rhombohedral Cu2 Mg4 Y1 in R-3m, #166 / PBEsol / density of states within about 0.4 eV of the Fermi energy 0.390 states/eV per atom
monoclinic Mo1 N4 Sc3 in P2/c, #13 / r2SCAN / density of states within about 0.4 eV of the Fermi energy 0.184 states/eV per atom
monoclinic Ge7 Si2 Sn3 in C2, #5, neutral vacancy on the germanium sublattice (V_Ge) (site 6 of 6), 36-atom cell / HSE12s / density of states within about 0.4 eV of the Fermi energy 0.154 states/eV per atom
monoclinic Co1 Ir6 Ni1 in C2/m, #12, neutral vacancy on the iridium sublattice (V_Ir) (next to 1 Co, 8 Ir and 3 Ni), 32-atom cell / BEEF-vdW / density of states within about 0.4 eV of the Fermi energy 1.214 states/eV per atom / spin polarisation near the Fermi level -3.71 % / net spin magnetization integrated over the cell 7.588 Bohr magnetons / maximum local spin moment 1.471 Bohr magnetons
monoclinic Al1 As3 In5 N3 in Cm, #8, neutral vacancy on the nitrogen sublattice (V_N) (site 2 of 3), 36-atom cell / HSE06 / density of states within about 0.4 eV of the Fermi energy 0.091 states/eV per atom
Mo3VSe3Te5 in P3m1, Cr substituting for Mo (site 2 of 3), 1 in 9 / rVV10 / density of states within about 0.4 eV of the Fermi energy 0.242 states/eV per atom / spin polarisation near the Fermi level -1.80 % / net spin magnetization integrated over the cell 2.628 Bohr magnetons / maximum local spin moment 1.089 Bohr magnetons
tetragonal Ag1 In1 Zr2 in P4/mmm, #123, palladium on the silver site (Pd_Ag), 1 in 8 / r2SCAN+SOC / density of states within about 0.4 eV of the Fermi energy 0.752 states/eV per atom
Co5Cu2 in R-3m, Ag substituting for Cu, 25% Ag / PBEsol / density of states within about 0.4 eV of the Fermi energy 0.928 states/eV per atom / spin polarisation near the Fermi level -60.00 % / net spin magnetization integrated over the cell 15.82 Bohr magnetons / maximum local spin moment 1.678 Bohr magnetons
tetragonal Ga1 Mg1 Pd5 in P4/mmm, #123 / rev-vdW-DF2 / density of states within about 0.4 eV of the Fermi energy 0.733 states/eV per atom
Ti5Te8 in C2/m, neutral Ti vacancy (7-fold site), 26-atom cell / TASK / density of states within about 0.4 eV of the Fermi energy 0.553 states/eV per atom
C15 TiCo2 in Fd-3m, #227, indium on the titanium site (In_Ti), 1 in 8 / LDA / density of states within about 0.4 eV of the Fermi energy 1.432 states/eV per atom
tetragonal Ag1 Cu2 Ni1 in P4/mmm, #123, aluminum on the nickel site (Al_Ni), 1 in 8 / r2SCAN+rVV10 / density of states within about 0.4 eV of the Fermi energy 0.496 states/eV per atom